Simulation summary

hydroxylated anatase TiO2(001), with 4.7 terminal OH per nm², reaction O-H* + ZrCp(NMe2)3 → O-Zr(C5H5)(NMe2)2* + HNMe2 (first ligand exchange), 1.28 nm² cell by r²SCAN+rVV10 (remark: not checked against measurements) -> net reaction energy including product desorption, from separated reactants to separated products -1.43 eV, reaction energy at the most stable site found, from separated reactants to separated products -1.87 eV, pre-desorption reaction energy, from separated reactants to adsorbed products -1.74 eV, desorption energy of the gas-phase product 0.31 eV
fluorinated monoclinic HfO₂(-111) surface (18.3 F/nm²), C atom (bonded to 2 H, C and S) of intact adsorbed BuSH, areal coverage of 0.76 per square nanometer by PBEsol ΔSCF on r²SCAN+rVV10 geometries (remark: its lab check passed, but had no case like this; the surface is metastable, as it has a lower form; a bond of the surface opens) -> C 1s binding energy (referenced to the vacuum level of the adsorbate-free surface, calibrated to one measured line) 291.23 eV
near-interface O vacancy with added NH, for a-HfO₂ on a-SiO₂, in the amorphous HfO₂, 1.2 Å away from interface 1 by TASK (remark: one site in one model; shallow levels aren't counted; the passivant doesn't stay bonded at the defect; includes a wider rearrangement of the stack; a more oxidized form may be more stable; its depth differs with its charge) -> most stable defect charge state with the Fermi energy at the amorphous HfO₂ valence-band edge 6 e, stable charge state with the Fermi level at the conduction band minimum of a-HfO₂ 0.00 e
Mg solute atom at the Σ3 (112) symmetric tilt grain boundary about [1-10] in fcc Ir, on the most open Ir site of the GB, 1 solute/0.72 nm² by r²SCAN (remark: this method missed its lab check) -> solute segregation energy, referenced to a substitutional site in bulk Ir (negative values favour segregation) -0.07 eV
zinc-blende gallium(III) phosphide, native Ga interstitial (Gaᵢ), spin magnetic moments of 1 and 0 μB in charge states +2 and +1, respectively, metastable in charge state +1 by r²SCAN (remark: such energies were too low in their lab check) -> vertical optical emission energy, conduction band to defect, charge +2 before capture 1.42 eV, vertical excitation energy from the defect level to the CBM, initial charge state +1 1.61 eV, Eem^vert (h⁺ capture, initial q = +1) 0.23 eV, E_abs for hole photoemission to the valence band from q = +2 (vertical) 0.43 eV
zero-bias junction of w-Al₀.₆₇Sc₀.₃₃N(0001) with Ti-terminated TiN(111) on both sides, 8 cation planes thick, ordered alloy with zigzag chains of the rarer cation, rock-salt TiN strained to fit the film, abrupt single-domain model, with W in place of the metal of the electrode's first plane at its top interface, at the top electrode by RPBE on r²SCAN+rVV10 geometries (remark: the same calculation in r2SCAN+rVV10 missed its lab check; the electrode is strained by up to 5.6%; an electrode reconstructed; includes any change in the interface's bonding) -> ΔφBn on switching P from pointing toward the electrode to pointing away from it -0.67 eV
alpha-quartz silicon dioxide, Ir at the Si position (IrSi), charge -2, spin 1/2, about C1 symmetry, nucleus: O with 1 Si at 1.58 Å and 1 Ir at 2.05 Å, part of the defect, 2.05 Å from the atom with the most spin by HSE06 (remark: the sign means little, as η is near 1) -> ¹⁷O quadrupole coupling constant -3.69 MHz, asymmetry parameter η 1
amorphous GeSe2, one CH4 molecule, at one cell's bottleneck, in a ring of 10 Ge and 10 Se atoms, centred 2.56 Å from the nearest atom of the undisturbed glass, closest contact H to Se 2.61 Å, at the transition state by r²SCAN+rVV10 (remark: a learned potential made the glass) -> net molecular charge (Bader) -0.04 e, maximum intramolecular bond distance 1.092 Å, maximum displacement d_max of any glass atom 1.05 Å, deformation energy of the glass 0.47 eV